Q: What does transition-state theory on HSE06-D3(BJ)//r2SCAN+rVV10 give for the reaction O-H* + SiMe2(tBu)(NMe2) → O-SiMe2(tBu)* + HNMe2 (SiMe2(tBu)(NMe2) = (tert-butyl)(dimethylamino)dimethylsilane) on methylated amorphous SiO2 as a model for SiOCH, with 2.8 Si–CH3 nm⁻² and 1.4 OH nm⁻² (at a gas pressure of 10 Pa, in a 1.45 nm² simulation cell) (remark: r2SCAN+rVV10 missed its lab check on sticking probabilities; one patch of a glass that a learned potential made; the slab may have a lower form)?
A: The Arrhenius activation energy for reaction from the adsorbed state (250 °C) is 0.73 eV, the lg(k/s⁻¹) for the reaction starting from the adsorbed state, 250 °C is 4.5, the log10 of the backward rate constant (s⁻¹) at 250 °C is -3.1 and the log10 of the reactive uptake coefficient at 250 °C is -6.8.